DFT results

## InGa3Se3S (P3m1), ε_biax = -2.4% in the (0001) plane
PBE+D3(BJ) results
(0001) out-of-plane strain: 1.239 %

## GaAl2InO6 (R3), [1-100], [0001] shear strain component = +1.5%
optB88-vdW results
calculated energy band gap: 3.2 eV